Computed values

| compound | space group | system | functional | remark | unpaired electron count excluding 4f shells at charge +1 | unpaired electron count excluding 4f shells at charge 0 |
|---|---|---|---|---|---|---|
| PbSb2O6-type CaSb2O6 | P-31m | Tm on Ca's site | r2SCAN with HSE06 band edges | further charges may be stable | 0.00 | 1 |